crystal & space group & theory & result \\
\hline
Ba2Fe2As2N & C2/m & r2SCAN & 4p-projected electron count per As site in the occupied bands 4.4; DOS-weighted average of E − E_VBM over occupied As 4p states -2.44 eV; 2p-projected electron count per N site in the occupied bands 4.4; DOS-weighted average of E − E_VBM over occupied N 2p states -3.30 eV \\
Hf2MoO6 & P-1 & r²SCAN+U & 5d-projected electron count per Hf site in the occupied bands 1.7; DOS-weighted average of E − E_VBM over occupied Hf 5d states -4.88 eV; 4d-projected electron count per Mo site in the occupied bands 3.7; DOS-weighted average of E − E_VBM over occupied Mo 4d states -3.60 eV; 2p-projected electron count per O site in the occupied bands 4.9; DOS-weighted average of E − E_VBM over occupied O 2p states -3.85 eV \\
C16H12N6Pd & P21/c & r²SCAN+rVV10 & 1s-projected electron count per H site in the occupied bands 0.7; DOS-weighted average of E − E_VBM over occupied H 1s states -6.47 eV \\
Nb2Ir2SnSi & Pm & r2SCAN & 4d-projected electron count per Nb site in the occupied bands 4.1; DOS-weighted average of E − E_VBM over occupied Nb 4d states -2.30 eV; 5d-projected electron count per Ir site in the occupied bands 7.9; DOS-weighted average of E − E_VBM over occupied Ir 5d states -3.21 eV; 5s-projected electron count per Sn site in the occupied bands 1.3; DOS-weighted average of E − E_VBM over occupied Sn 5s states -7.89 eV \\
ZnCu6RhSr2 & C2/m, no. 12 & r2SCAN & 4d-projected electron count per Rh site in the occupied bands 8.8; mean energy of the filled rhodium 4d states measured from the Fermi level -1.89 eV; 3d-projected electron count per Cu site in the occupied bands 9.8; mean energy of the filled copper 3d states measured from the Fermi level -3.10 eV; 3d-projected electron count per Zn site in the occupied bands 10; mean energy of the filled zinc 3d states measured from the Fermi level -7.58 eV \\
Nb5Si4 & P63/mcm, no. 193 & r2SCAN & 4d-projected electron count per Nb site in the occupied bands 4.4; mean energy of the filled niobium 4d states measured from the Fermi level -2.99 eV; 3p-projected electron count per Si site in the occupied bands 2.7; mean energy of the filled silicon 3p states measured from the Fermi level -3.95 eV \\
SnGaSe3 & Cmc21, no. 36 & r²SCAN+rVV10 & 4s-projected electron count per Ga site in the occupied bands 1.0; mean energy of the filled gallium 4s states measured from the Fermi level -7.84 eV; 4p-projected electron count per Ga site in the occupied bands 1.7; 5s-projected electron count per Sn site in the occupied bands 1.6; mean energy of the filled tin 5s states measured from the Fermi level -6.57 eV; 5p-projected electron count per Sn site in the occupied bands 1.9 \\
BiCm3Ru4O14 & C2 & r2SCAN & 6s-projected electron count per Bi site in the occupied bands 1.8; DOS-weighted average of E − E_VBM over occupied Bi 6s states -9.25 eV; 6p-projected electron count per Bi site in the occupied bands 1.2; DOS-weighted average of E − E_VBM over occupied Bi 6p states -5.30 eV; Cm 6d orbital occupancy per atom 1.1; center of gravity of occupied Cm 6d states relative to the valence band edge Ev -4.88 eV \\
Pt4PdBa2Sb3 & P-4m2, no. 115 & r2SCAN & 5s-projected electron count per Sb site in the occupied bands 1.7; mean energy of the filled antimony 5s states measured from the Fermi level -9.88 eV; 5p-projected electron count per Sb site in the occupied bands 3.6; mean energy of the filled antimony 5p states measured from the Fermi level -3.69 eV \\
Zn3Rh2Sr & Cmcm, no. 63 & r2SCAN & 4d-projected electron count per Rh site in the occupied bands 8.9; mean energy of the filled rhodium 4d states measured from the Fermi level -1.98 eV; 3d-projected electron count per Zn site in the occupied bands 10; mean energy of the filled zinc 3d states measured from the Fermi level -7.09 eV \\
Zn7Au4Y3 & C2/m, no. 12 & r2SCAN & 4d-projected electron count per Y site in the occupied bands 2.5; mean energy of the filled yttrium 4d states measured from the Fermi level -2.56 eV; 5d-projected electron count per Au site in the occupied bands 9.7; mean energy of the filled gold 5d states measured from the Fermi level -5.16 eV; 3d-projected electron count per Zn site in the occupied bands 10; mean energy of the filled zinc 3d states measured from the Fermi level -7.55 eV \\
Sc4Pt2CuZn & R-3m & r2SCAN & 3d-projected electron count per Zn site in the occupied bands 9.9; mean energy of the filled zinc 3d states measured from the Fermi level -7.48 eV \\
AlGa2ZnLa & I-4m2, no. 119 & r2SCAN & 5d-projected electron count per La site in the occupied bands 2.3; mean energy of the filled lanthanum 5d states measured from the Fermi level -2.71 eV; 4f-projected electron count per La site in the occupied bands 0.2; mean energy of the filled lanthanum 4f states measured from the Fermi level -1.72 eV; 3d-projected electron count per Zn site in the occupied bands 9.9; mean energy of the filled zinc 3d states measured from the Fermi level -7.92 eV \\
C9H9N3O6RbS2V & P-1, no. 2 & r²SCAN+rVV10 & 2p-projected electron count per O site in the occupied bands 4.6; DOS-weighted average of E − E_VBM over occupied O 2p states -3.51 eV; 2p-projected electron count per N site in the occupied bands 2.8; DOS-weighted average of E − E_VBM over occupied N 2p states -5.47 eV; 1s-projected electron count per H site in the occupied bands 0.6; DOS-weighted average of E − E_VBM over occupied H 1s states -6.15 eV \\
Au2AgPt & P4/mmm, no. 123 & r2SCAN & 5d-projected electron count per Pt site in the occupied bands 9.3; mean energy of the filled platinum 5d states measured from the Fermi level -2.23 eV; 4d-projected electron count per Ag site in the occupied bands 9.8; mean energy of the filled silver 4d states measured from the Fermi level -4.32 eV; 5d-projected electron count per Au site in the occupied bands 9.7; mean energy of the filled gold 5d states measured from the Fermi level -4.09 eV \\
SnTiHf & P63/mmc, no. 194 & r2SCAN & 5d-projected electron count per Hf site in the occupied bands 3.2; mean energy of the filled hafnium 5d states measured from the Fermi level -1.82 eV; 3d-projected electron count per Ti site in the occupied bands 3.0; mean energy of the filled titanium 3d states measured from the Fermi level -1.48 eV; 5s-projected electron count per Sn site in the occupied bands 1.3; mean energy of the filled tin 5s states measured from the Fermi level -8.37 eV \\